First-principles data

| Crystal | Symmetry | Case | Functional | Remark | Result |
|---|---|---|---|---|---|
| amorphous multicomponent oxide with In, Ga and Zn cations in a mole ratio of 1:1:4 | - | Zn atom (neighbours O at 1.88, 2.01 and 2.02 Å; H at 1.63 Å; nearest metal Zn at 2.72 Å; 1.63 Å from the defect) at an O vacancy with one H 3.4 Å away (charge -1; as H on metal; the missing O was bonded to 1 Ga and 2 Zn; the metals nearest to the vacant site are Zn at 1.6 Å, Zn at 1.7 Å, Zn at 2.1 Å, Zn at 2.2 Å and Zn at 3.3 Å) | HSE06 on r2SCAN geometries | such values missed their lab check; a learned potential made the glass; it may ionize in a larger cell; metals trap two of the electrons, and in HSE06 such forms are almost never as stable as charge +1; includes a lasting rearrangement of the glass | C_Q (e²qQ/h) of ⁶⁷Zn 18.5 MHz; EFG asymmetry parameter η 0.80 |
| aluminium nitride | - | scandium-vacancy pair (Sc_Al–V_Al), total spin moment of 1 μB in the -2 charge state and 0 μB in the -3 charge state, with a metastable structure in the -2 charge state | HSE06 | such energies were too low in their lab check | Eem for electron capture at q = -2 (vertical, if radiative) 2.00 eV; Franck-Condon photoionization energy for electron release from charge -3 3.55 eV; vertical emission energy for radiative hole capture at charge state -3 2.05 eV; vertical photoionization energy for hole emission from charge state -2 3.60 eV |
| ferroelectric t-KNbO3(001) (P4mm) between (001)-oriented iron plates with no voltage across them | - | symmetric KO-terminated film of 17 cation planes, bcc Fe adopting the film's in-plane lattice, abrupt single-domain model, planes counted starting at the interface P points away from | r2SCAN+rVV10 | not checked against measurements | polar cation–anion off-centring along the film normal in cation layer 1 0.31 Å; polar cation–anion off-centring along the film normal in cation layer 2 0.06 Å; polar cation–anion off-centring along the film normal in cation layer 3 0.08 Å; polar cation–anion off-centring along the film normal in cation layer 4 0.09 Å; polar cation–anion off-centring along the film normal in cation layer 5 0.06 Å; polar cation–anion off-centring along the film normal in cation layer 6 0.10 Å |
| lone iron adatom on suspended monolayer 1H-WS2 with one oxygen dopant replacing an S atom of the upper face | - | - | HSE06+rVV10 on r2SCAN+rVV10 geometries | the same calculation in r2SCAN+rVV10 missed its lab check; the path crosses beside the opening | ETS − E_free atom for penetration through the sheet 1.82 eV; ΔETS for passing through the sheet (ref. adatom on pristine sheet) 2.45 eV |
| amorphous multicomponent oxide with In, Ga and Zn cations in a mole ratio of 1:3:2 | - | O atom (bonded to 2 Ga and 2 Zn; 3.47 Å from the defect) at an O vacancy holding one H (charge +1; as H on metal; the missing O was bonded to 2 Ga and 2 Zn; nearest metals Zn at 1.7 Å, Ga at 1.9 Å, Ga at 2.3 Å, Zn at 2.4 Å and Ga at 3.4 Å) | r2SCAN | such values missed their lab check; a learned potential made the glass | ¹⁷O C_Q 2.67 MHz; EFG asymmetry parameter η 0.63 |
| amorphous In-Ga-Zn oxide (In:Ga:Zn = 10:1:1) | - | In atom (bonded to 6 O; to 5 O without the defect; 3.76 Å from the defect) at interstitial H (charge -1; as H on metal; nearest metals Zn at 1.8 Å, In at 1.9 Å, In at 2.9 Å, In at 3.3 Å and In at 3.4 Å) | r2SCAN | such values missed their lab check, which had only other elements; a learned potential made the glass; the structure isn't a minimum in HSE06; usually not the lowest form at this charge | ¹¹⁵In C_Q 172 MHz; EFG asymmetry parameter η 0.89 |
| interstitial In in a-SiCN:H with 21 at.% H | - | midgap Fermi level | HSE06 on r2SCAN geometries | not checked against measurements; the glass is a bond-switching model; the cell was lower at charge 0, which isn't counted; the guest binds to a flaw of the glass in some cells | energetically favored charge state 1 e |
| MoC | P-6m2 | dissolved Cd, rich limits set by the pure elements or spontaneous vacancies, ignoring other compounds | RPBE on r2SCAN geometries | the same calculation in r2SCAN missed its lab check | equilibrium activation energy for diffusion by the Mo vacancy mechanism, relative to its most stable site (Mo-rich limit) 8.27 eV; Q (V_Mo mechanism, equilibrium, C-rich, from the most stable site) 7.91 eV |
| indium zinc oxide (amorphous, 1 In per 5 Zn) | - | O atom (neighbours Zn at 1.96 Å (which has 5 O), Zn at 2.00 Å (4 O), In at 2.10 Å (5 O), In at 2.35 Å (6 O)), no defects, quench #6 | r2SCAN | not checked against measurements; a learned potential made the glass | initial-state contribution to the O 1s binding energy shift from the average over O atoms in the defect-free film -0.21 eV |
| the reaction SiH2Cl2* → SiHCl2* + H* on Si-terminated MnP-type RhSi(011) (axes b < a < c) precovered with 10.1 F per nm² | - | 1.58 nm² cell | rev-vdW-DF2 | this method missed its lab check on clean surfaces' barriers; the layer has a lower arrangement that the search missed; the surface itself rearranges; counts from the reactant's rearranged layer; may include a further rebuilding of the surface; it binds differently on the clean surface | difference in gas-referenced transition-state energy between the covered and clean surfaces (covered − clean) 0.16 eV |
| monoclinic HfO2 | P21/c | C on O's site next to Zr on Hf's site, charge +3, spin 1/2, on the O site with 3 Hf at a mean 2.08 Å, about C1 symmetry, nucleus: Zr with 6 O at 2.01 to 2.22 Å and 1 C at 2.63 Å, part of the defect, 2.63 Å from the atom with the most spin | r2SCAN on HSE06 geometries | the isotropic part lacks core polarization; in a test radical the isotropic part was over 25% off the all-electron value | Zr-91 spin-dipolar hyperfine constant A_dip (A∥ = A_iso + 2A_dip) -0.80 MHz |
| bare Ta(110) | - | band of the C-C stretch of CH bonded to two C and Ru (the lower in wavenumber of 2 such; one mode per cell) at the reacting site after the step RuCp2 → Ru(C5H5)* + C5H5*, 1.2 nm² cell | PBEsol | such values missed their lab check in r2SCAN+rVV10; the product may have lower forms | harmonic vibrational frequency 1115 cm^-1 |
| gallium zinc oxide (amorphous, 1 Ga per 1 Zn) | - | Ga atom (bonded to 4 O; 3.83 Å from the defect) at an O vacancy (charge 0; the missing O was bonded to 2 Ga and 2 Zn; nearest metals Ga at 1.2 Å, Ga at 1.6 Å, Zn at 2.4 Å, Zn at 2.4 Å and Zn at 3.4 Å) | LAK on r2SCAN geometries | such values missed their lab check; a learned potential made the glass | ⁷¹Ga NMR quadrupolar coupling parameter C_Q 26.2 MHz |
| YAl | Cmcm, No. 63 | randomly distributed Al vacancies, 12% of Al sites, equivalent to 6.2 per 100 total lattice sites, no thermal vibrations, isotropic average | r2SCAN + Kubo-Greenwood on PBEsol geometries | even the perfect host changes shape in PBEsol, so it may not keep this structure; many defects may have changed form on relaxing; a cell changed shape, which a film might not allow; not fully relaxed | residual (zero-temperature) resistivity 132 μΩ-cm; concentration-normalised residual resistivity of the defects 21 μΩ cm per % of sites |
| elemental silicon | - | sulfur-selenium pair (S_Si–Se_Si), minimum-energy configuration at every charge state | HSE06 | - | (+2/+1) charge transition level above the VBM at -1.5% hydrostatic volume change 0.758 eV; (+2/+1) charge transition level above the VBM at +1.5% hydrostatic volume change 0.786 eV; thermodynamic transition level +2/+1 above the valence band edge for -2% biaxial strain on (001), in the most stable defect orientation 0.609 eV; thermodynamic transition level +2/+1 above the valence band edge for +2% biaxial strain on (001), in the most stable defect orientation 0.573 eV; (+2/+1) charge transition level above the VBM at -1% strain under uniaxial stress along [110], most favorable defect orientation 0.705 eV; (+2/+1) charge transition level above the VBM at +1% strain under uniaxial stress along [110], most favorable defect orientation 0.760 eV |
| α-cristobalite SiO2(101) with 4.9 single silanols per nm² | - | reaction O-SiH(NMe2)2* + Me2NNH2 → O-SiH(NMe2)(NHNMe2)* + HNMe2 (co-reactant's ligand exchange; following O-H* + SiH(NMe2)3 → O-SiH(NMe2)2* + HNMe2; the grafted Si is bonded to one O of the surface), 1.63 nm² cell | r2SCAN+rVV10 | - | change in zero-point energy from the adsorbed initial state to the transition state 0.06 eV; ZPE contribution to the barrier height measured from the separated reactants 0.10 eV; ZPE contribution to the adsorption energy of the intact reactant 0.04 eV; ZPE correction to the reaction energy from separated reactants to separated products -0.03 eV |
| otherwise clean GaAs(110) | - | reaction CH3* + H* → CH4(g) (recombinative desorption) at two bonded surface atoms (Ga-CH3 and N-H), 1.35 nm² cell | transition-state theory on ωB97M-V//r2SCAN+rVV10 | r2SCAN+rVV10 missed its lab check on barriers | log10 of the rate constant in s⁻¹ at 400 °C -2.8; log10 of the rate constant in s⁻¹ at 550 °C 0.1; log10 of the rate constant in s⁻¹ at 700 °C 2.1 |
| CoH(PF3)2(a) → CoH(PF3)(a) + PF3(a), CoSi2(110), Co/Si termination | - | - | rev-vdW-DF2 | this method missed its lab check | intrinsic activation energy of the surface step, from the adsorbed reactant 0.71 eV |
| bare TiN(100) | - | ordered monolayer of the phosphonic acid C11H26NO3P (R-PO(OH)2 → RPO3H* + ½ H2, R = 11-aminoundecyl), 3.2 molecules per nm², 2 per cell | optB88-vdW on rev-vdW-DF2 geometries | not checked against measurements | reaction energy per molecule relative to the uncoated surface and gas-phase molecules (negative = favorable) -4.49 eV |
| abstraction WOF4(g) + GeH3(g) → WOF3(g) + GeH3F(g) | - | - | PBE0-D3(BJ)//ωB97X-D3(BJ) | the same calculation in ωB97M-V missed its lab check on activation energies; the saddle lies below the separated products; strong spin-orbit coupling is left out | H(TS) − H(separated reactants) at 298 K on the doublet (S = 1/2) surface 7.0 kJ/mol |
| gallium zinc oxide (amorphous, 2 Ga per 1 Zn) | - | O atom (of a hydroxyl; neighbours Ga at 1.85 Å (which has 4 O), Ga at 1.87 Å (4 O); H at 1.053 Å; 1.05 Å from the defect) at interstitial H (charge +1; as a hydroxyl; nearest metals Ga at 2.2 Å, Ga at 2.4 Å, Ga at 2.6 Å, Ga at 3.1 Å and Zn at 3.3 Å) | HSE06 ΔSCF on r2SCAN geometries | a learned potential made the glass; without the cell's charged background, about 0.2 eV higher per unit of positive charge | oxygen 1s core-level binding energy minus its mean value in the film without defects 1.18 eV |
| amorphous multicomponent oxide with In, Ga and Zn cations in a mole ratio of 1:2:1 | - | O vacancy holding one H (charge 0; as H on metal; the missing O was bonded to 1 In, 1 Ga and 1 Zn; nearest metals Ga at 1.8 Å, Zn at 2.2 Å, In at 2.5 Å, Zn at 3.2 Å and Ga at 3.2 Å) | LAK on r2SCAN geometries | not checked against measurements; a learned potential made the glass; this form is never the stable one in HSE06 | overall ESR hyperfine broadening from In, Ga and H nuclei (standard deviation σ) 118.6 mT; rms width of the whole ESR spectrum from In, Ga and H hyperfine coupling with the dominant nucleus omitted 10.3 mT; unpaired-spin participation ratio relative to the cell size (about 170 atoms) 0.031 |
| indium gallium oxide (amorphous, 1 In per 5 Ga) | - | O atom (bonded to 3 Ga; 2.80 Å from the defect) at interstitial H (charge -1; as H on metal; nearest metals Ga at 1.5 Å, Ga at 2.7 Å, Ga at 2.9 Å, In at 3.2 Å and Ga at 3.3 Å) | r2SCAN | such values missed their lab check; a learned potential made the glass; usually not the lowest form at this charge; includes a lasting rearrangement of the glass | ¹⁷O C_Q 6.07 MHz; EFG asymmetry parameter η 0.14 |
| h-BN | P63/mmc | Mg on B's site, at the measured lattice, charge +1, spin 1, about C3v symmetry, nucleus: B with 3 N at 1.43 to 1.45 Å, 1.43 Å from the atom with the most spin, mean of 6 alike | r2SCAN on HSE06 geometries | in a test radical the isotropic part was over 25% off the all-electron value | isotropic component of the boron-11 hyperfine interaction -7.25 MHz; axial part b of the boron-11 hyperfine tensor (where A∥ = a + 2b) 2.15 MHz |